{"compound": "HfSn3O8", "space_group": "P422", "method": "r2SCAN+SOC", "computed energy band gap [eV]": 2.17}
{"compound": "In3Ga2P2Sb3", "space_group": "R3m", "method": "hybrid DFT (HSE06)", "computed energy band gap [eV]": 0.00}